Simulation summary

| Crystal | Symmetry | Functional | Remark | Mixing enthalpy with respect to Cmcm Sr₂Ta₂O₇ and Cmcm Sr₂Nb₂O₇ [meV atom⁻¹] |
|---|---|---|---|---|
| Sr₄Ta₃NbO₁₄ | No. 38 | DFT-HSE06 | doubtful: it includes the strain energy of another functional's geometry | -1.012 |